Simulation summary

Ga2Al10SiAs5Sb6 (space group P3m1), middle pair by r2SCAN (remark: doubtful: the reference from which the result counts may be unsound) -> pair association energy (negative favors association) -0.040 eV
Pd2Au8Ag (space group C2/m), (110) surface, 7.8 Å film by HSE06 -> mean density of states in a window of roughly ±0.2 eV centred on E_F 0.198 states/eV per atom
NiFe3Mn (space group I4mm, No. 107), (110) slab, 3.9 Å thin film by r2SCAN -> magnetization M 2.77 μB per atom
CuMgAs (space group P63mc, No. 186), (10-10) slab, 10.6 Å thin film by HSEsol -> valence band maximum below the vacuum level 4.52 eV
H3SBr (space group R3m, No. 160) by PET-MAD-S 1.6+D3(BJ) (machine-learned potential) (remark: doubtful: it relaxed to a cell whose proportions differ from the given one's by over 8%) -> cell volume per atom 15.1 Å^3/atom
TaV3Ga2C2 (space group P3m1), (11-20) surface, 7.4 Å film by vdW-DF2 -> E_vac − E_F 4.27 eV
ScMnPt2 (space group P4/mmm) by PBEsol -> mean density of states in a window of roughly ±0.4 eV centred on E_F 0.483 states/eV per atom, spin polarization near E_F -74.84 %, largest atomic spin magnetic moment 3.659 Bohr magnetons
Cd3S2Se (space group Fdd2, No. 43), (010) slab, 18.8 Å thin film by HSE06 -> theoretical bandgap energy 2.14 eV
AlPd6La2 (space group R-3m, No. 166), (10-11) slab, 9.6 Å thin film by r2SCAN-L (remark: doubtful: it includes the strain energy of another functional's geometry) -> γ_surf 1.08 J/m^2
BaSF (space group C2/m), (100) surface, 8.8 Å film by SevenNet-0 (machine-learned potential) -> γ_surf 0.46 J/m^2
Ga4Mn5V (space group P4/mmm, No. 123) by PET-OMat-S (machine-learned potential) -> cell volume per atom 13.2 Å^3/atom
FeNaCs2Cl6 double perovskite, (110) slab, 14.5 Å thin film by mBEEF -> magnetization M 0.50 μB per atom
RuH (space group Fm-3m, No. 225) by r2SCAN -> heat of formation 0.15 eV/atom
VTa2TiSi8 (space group C2, No. 5), neutral tantalum vacancy, cell size N_atoms = 36 by MS0 -> mean density of states in a window of roughly ±0.4 eV centred on E_F 0.363 states/eV per atom
InZnScMg (space group F-43m, No. 216) by PET-OMat-S (machine-learned potential) -> bulk modulus B 56 GPa
AlFeSr2O6 (space group P4/mmm, No. 123), neutral strontium vacancy, 40-atom supercell, referenced to the pure elements by PBEsol -> defect formation enthalpy ΔH_f 8.94 eV
Pt2Sn2S5Se3 (space group P3m1, No. 156), platinum-site aluminum (next to 6 S), 1 in every 6 substituted by HSE06+D3(BJ) (remark: doubtful: it includes the strain energy of another functional's geometry) -> substitutional energy -1.35 eV
AlFe3 (space group Fm-3m, No. 225), iron-site tantalum (next to 8 Fe), 1 in every 24 substituted by r2SCAN -> cell parameter a 5.810 Å, average bond length at the dopant site (8 nearest neighbors) 2.566 Å, lattice volume change on a per-atom basis 1.253 %
Ba2La2ZnW2O12 (space group R-3), neutral W interstitial, 38-atom cell by r2SCAN -> total magnetic moment per cell 2 Bohr magnetons
Co4Pd (space group P-3m1), (10-11) surface, 8.8 Å film by BEEF-vdW -> E_vac − E_F 4.86 eV
YSeO3F (space group P21/m, No. 11), (010) slab, 3.5 Å thin film by HISS -> valence band maximum below the vacuum level 7.67 eV
Hf2Ti2Te5SSe2 (space group P1) by rev-vdW-DF2 -> ρ_calc 6.686 g/cm³, mean NN distance 2.639 Å, cell parameter a 7.432 Å, cell length b 7.451 Å, lattice constant c 7.493 Å, mean separation ⟨d⟩ between sulfur and its 3 closest neighbors 2.474 Å
ZnHgCd2Te4 (space group Amm2, No. 38), zinc-site vanadium, 1 in every 4 substituted by HSE06 (remark: doubtful: it includes the strain energy of another functional's geometry) -> substitutional energy -0.03 eV
Sn3Zr2S5Se5 (space group Cm, No. 8), sheet, 1-layer-thick film by HSE06+D3(BJ) -> theoretical direct gap E_g,dir 1.456 eV